Computed values

compound; space group; theory; average volume per atom [A^3/atom]
InAs2O6; R3c; hybrid DFT (HSE06); 14.8
Na₃SF; Pm3̄m, No. 221; DFT (r2SCAN); 16.8